AgMg2Zn6 in C2/m by r2SCAN meta-GGA -> average net Bader charge per Mg atom 1.53 e, average net Bader charge per Ag atom -1.44 e, average net Bader charge per Zn atom -0.27 e
K4O12Pa3U in Im-3m by r2SCAN meta-GGA -> average net Bader charge per K atom 0.86 e, average net Bader charge per Pa atom 2.96 e, average net Bader charge per U atom 2.81 e, average net Bader charge per O atom -1.26 e